Crystal, System, Theory, Remark, Result
bare monoclinic-phase ZrO2 (001) substrate, "surface Zr atom (bonded to 5 O, and to S of the adsorbate; 0.8 Å below the adsorbate-free surface's top heavy atom) beside reacted EtSH (split into C2H5S (on Zr) and H (on O)), 0.93 nm⁻² coverage", r²SCAN on r²SCAN+rVV10 geometries, "the surface is metastable, as it has a lower form; other products may be lower", "Bader charge of Zr (ground state) 2.58 e; Bader charge of Zr (with the core hole, counting its charge) 2.57 e"
NH3-assisted oxidation by H2O2 in water of the Si-Ge bond in a SiH(GeH3)(OH)-GeH3 cluster representing SiGe, "multi-step oxidation pathway, 3 extra explicit waters, 1 mol L⁻¹ pre-associated etchant", r²SCAN-D4/SMD//B3LYP-D4, this method missed its lab check; ωB97M-V's barriers for Ge and SiGe are far above those from measured etch rates, "Gibbs energy barrier at 25 °C (largest rise from the reactants or any minimum reached first) 30.6 kJ/mol; log10 of the Eyring rate per bond in s⁻¹ (25 °C, 1 mol/L of preassociated etchant) 7.4"